First-principles data

crystal & case & method & length of the breaking Ru-C bond in the transition state [angstrom] & ν_imag of the transition state (magnitude, slab frozen) [cm⁻¹] & Bader charge on the adsorbate in the transition state (net) [e] & zero-point energy contribution to the forward activation barrier [eV] \\
\hline
the reaction Ru(chd)(CO)3* → Ru(chd)(CO)2* + CO* on Ru(0001) precovered with 7.5 H per nm² & 1.59 nm² cell, chd: 1,3-cyclohexadiene & rev-vdW-DF2 & 2.66 & 65 & -1.08 & -0.01 \\